Simulation summary

Calculations on a (11-20)-oriented surface of YAuSi [P-6m2] (film 6.4 angstroms in thickness) with DFT (LDA) yield a work function Φ of 4.40 eV.

Calculations on the neutral Va_Te defect (site 5 of 7) in Ge2Sb4STe7 [Cm] (vs. pure elements, 42 atoms/cell) with r2SCAN+rVV10 yield an energy of formation of 1.26 eV.